Calculated properties

| formula | case | method | work function [eV] |
|---|---|---|---|
| ZrNi | film, in (010) orientation,, about 15 Å thick, with Hf for the outermost Zr | DFT-PBEsol | 3.94 |